DFT results

unsupported 5-cation-layer HfO2 (011) slab cleaved from the centrosymmetric orthorhombic Pbcn phase, indices based on a 4.9 × 5.7 × 5.2 Å unit cell, bare surfaces by r2SCAN+rVV10 (remark: not checked against measurements; it may have no barrier to the lower form; only metastable) -> surface stress f along the 4.90 Å cell axis (f > 0 for tension) 0.41 N/m, in-plane surface stress normal to the 4.90 Å lattice vector (positive = tensile) 0.12 N/m, surface shear stress magnitude along the 4.90 Å cell vector 0.00 N/m